Computed values

At the r2SCAN + SOC level, hole carriers in BeZnSe2 (space group I-42d) shows a highest power factor over relaxation time (300 K) of 7.3 ×10¹⁰ W/(m K² s), a highest power factor over relaxation time (600 K) of 26 ×10¹⁰ W/(m K² s) and a highest power factor over relaxation time (900 K) of 53 ×10¹⁰ W/(m K² s). According to r2SCAN+U, orthorhombic erbium orthoferrite (temperature: 300 K) has a frequency below which heat is carried (50%) of 59 cm-1 and a frequency below which heat is carried (90%) of 243 cm-1. According to r2SCAN+rVV10, indium bismuthide (InBi) (space group P4/nmm) has a thermal pressure at 300 K (a) of 2.0 MPa/K, a thermal pressure at 300 K (b) of 2.0 MPa/K and a thermal pressure at 300 K (c) of 1.1 MPa/K. At the r²SCAN level, Ba3Al10GeO20 (space group C2/m) shows an energy above hull of 0.0 meV/atom, a cohesive energy of 6.23 eV/atom and a density of 4.27 g/cm³.